1. Pr3Th4N7 (#146): r²SCAN shear modulus of elasticity 90 GPa, Young's modulus 229 GPa
2. Hf2O (#164): GGA-PBEsol shear modulus of elasticity 107 GPa, Young's modulus 270 GPa
3. MgAl3GeN5 (#4): GGA-PBEsol shear modulus of elasticity 104 GPa, Young's modulus 262 GPa
4. K2Au3 (#71): r²SCAN shear modulus of elasticity 16 GPa, Young's modulus 43 GPa